DFT results

ScHfRhZn (space group P4mm, tetragonal); DFT-r2SCAN; average volume per atom: 17.6 Å³ per atom
PdSnS4 (space group P2/m, monoclinic); rVV10 (remark: doubtful: it relaxed to a cell whose proportions differ from the given one's by over 8%); average volume per atom: 20.9 Å³ per atom
MnTi2S4 (space group C2/m, monoclinic); DFT-PBEsol; average volume per atom: 15.9 Å³ per atom
Ru2IrCuAl2 (space group P4/mmm, tetragonal); PET-MAD-S 1.6 (machine-learned potential); average volume per atom: 13.2 Å³ per atom
ordered CdS0.5Te0.5 (space group I-42d, tetragonal); PET-OMat-S+D3(BJ) (machine-learned potential); average volume per atom: 29.6 Å³ per atom
W2Si3Ge (space group Amm2); PET-OMAD-S (machine-learned potential); average volume per atom: 13.9 Å³ per atom
Sc2InN3 (space group P4/nmm, tetragonal); DFT-PBEsol; average volume per atom: 11.6 Å³ per atom
Co2VGe2 (space group I4/mmm, tetragonal); DFT-PBEsol; average volume per atom: 13.2 Å³ per atom
GaAl2N3 (space group C2/m, monoclinic); CHGNet 0.3.0 (machine-learned potential); average volume per atom: 8.9 Å³ per atom
In3AlP2SbAs (space group Cm); DFT-PBEsol; average volume per atom: 26.8 Å³ per atom
RaCd2As2 (space group P-3m1, trigonal); DFT-r2SCAN; average volume per atom: 28.9 Å³ per atom
TlAgSnFCl5 (space group Imm2, orthorhombic); PET-MAD-S 1.6 (machine-learned potential); average volume per atom: 28.5 Å³ per atom
Ni3Co (space group P63/mmc, hexagonal); BEEF-vdW; average volume per atom: 11.1 Å³ per atom
MnFe3Pt4Ni5 (space group Cm, monoclinic); DFT-r2SCAN; average volume per atom: 12.8 Å³ per atom
K2TeI2Br2 (space group Fmmm); DFT-HSE06; average volume per atom: 41.0 Å³ per atom
Fe4PdNi7 (space group Cmmm, orthorhombic); DFT-PBEsol; average volume per atom: 11.0 Å³ per atom
Cs2AgGaCl6 (space group Fm-3m, cubic); PET-MAD-S 1.6 (machine-learned potential); average volume per atom: 27.2 Å³ per atom
Na3TaS4 (sodium tetrathiotantalate) (space group I-42m, tetragonal); DFT-PBEsol; average volume per atom: 27.9 Å³ per atom
AgAuIn2Sn2 (space group P-4m2, tetragonal); MACE-MPA-0 (machine-learned potential); average volume per atom: 25.6 Å³ per atom
Sr8TeSe3H8 (space group C2/m, monoclinic); DFT-HSE06; average volume per atom: 20.9 Å³ per atom
TlHgInBr6 (space group P312, trigonal); DFT (LDA); average volume per atom: 31.6 Å³ per atom
Ta3V (space group Fm-3m); DFT (LDA); average volume per atom: 16.1 Å³ per atom
NbMoW2 (space group Imm2, orthorhombic); r2SCAN+SOC; average volume per atom: 16.3 Å³ per atom
Ag2CdGeTe4 (space group I-4, tetragonal); DFT-PBEsol; average volume per atom: 31.2 Å³ per atom
IrRh2Pt12 (space group I4/m, tetragonal); vdW-DF2; average volume per atom: 17.0 Å³ per atom
Ba2Rh (space group P-3m1, trigonal); DFT-PBEsol; average volume per atom: 40.9 Å³ per atom
CaZrAs2O8 (space group C2/m); DFT-PBEsol; average volume per atom: 14.2 Å³ per atom
Pd20Ag3Au (space group I4/mmm, tetragonal); EAM (force field); average volume per atom: 15.1 Å³ per atom
CoRuNiGa3 (space group I4/mmm, tetragonal); DFT-PBEsol; average volume per atom: 12.3 Å³ per atom
ScIr2As2 (space group Fmmm, orthorhombic); SevenNet-0 (machine-learned potential); average volume per atom: 17.4 Å³ per atom
Sc2HfIn3 (space group P4/mmm, tetragonal); DFT-r2SCAN; average volume per atom: 21.9 Å³ per atom
Ba2AgO2F (space group R-3m); SevenNet-0+D3(BJ) (machine-learned potential); average volume per atom: 23.4 Å³ per atom